Computed values

ZrTiW$_2$Si$_8$ in C222, neutral W monovacancy (VW), 24-atom cell, μ$_i$ = μ$_i$(pure element) by PET-OMAD-S (machine-learned potential) -> energy of formation 2.81 eV